First-principles data

[optB88-vdW] BaRhIrSn2 (P4/nmm), neutral Ir-on-Rh antisite, 30-atom cell, from the pure elements (remark: doubtful: it includes the strain energy of another functional's geometry): defect formation energy = 0.47 eV
[r²SCAN+SOC] Mo₅Sc (#65), neutral Sc vacancy, 36 atoms per supercell: density of states within about 0.4 eV of the Fermi level = 0.726 states/eV per atom
[HSE06] CoMn₃ (#225), (1 1 0) surface, 4.0 Å thick film: density of states within about 0.2 eV of the Fermi level = 0.426 states/eV per atom, spin polarisation near the Fermi level = -31.00 %, largest spin moment on one atom = 4.305 μB
[sX-LDA] Cu2HgSiS4 (Pmn21), Tl substituting for Hg, 1 in 4 (remark: doubtful: a hybrid seldom loses a moment, so this one has probably kept a false state from its start): theoretical widest gap near the Fermi level = 1.000 eV, theoretical gap between filled and empty levels = 0.000 eV, net spin moment of the cell = 0.004 μB, largest spin moment on one atom = 0.001 μB
[N12] Rh₄Ru (#12), neutral O interstitial defect, 30-site supercell, μ_Rh at the Rh-rich limit (remark: doubtful: it includes the strain energy of another functional's geometry): defect formation energy = 1.23 eV
[PET-OMAD-S (machine-learned potential)] Al₂GaHf (#139), substitutional Zn impurity at the Al site, 1 out of 18: substitution energy = 0.39 eV
[PBEsol] Zn₂HgSe₃ (#9), (0 1 0) surface, 12.3 Å thick film: electron affinity = 4.48 eV
[PET-OMat-S (machine-learned potential)] Cd₄RhY (#216): energy of formation = -0.17 eV per atom
[r2SCAN] delafossite PdRhO₂, (101̄0) surface, 5.2 Å thick film: mean distance to the nearest neighbour = 1.953 Å, distance between the film's outermost nuclei = 4.763 Å, shortest distance between two atoms = 1.866 Å
[r2SCAN] mercury tungstate (HgWO₄) (#15), substitutional S impurity at the O site (4-fold site), 1 out of 16: lattice constant a = 11.63 Å, lattice constant b = 6.211 Å, lattice constant c = 5.250 Å, mean distance from the doped site to its 4 nearest neighbours = 2.477 Å, change in volume per atom = 6.360 %
[PBEsol] ZnCu₂Zr₂ (#127), neutral Zn vacancy, pure-element reservoirs, 30-atom supercell: defect formation energy = 2.74 eV
[LDA] SnGeSi₄ (#156), neutral Si-on-Sn antisite defect (next to 3 Ge and 1 Si), pure-element reservoirs, 36-atom supercell (remark: doubtful: it includes the strain energy of another functional's geometry): defect formation energy = -0.37 eV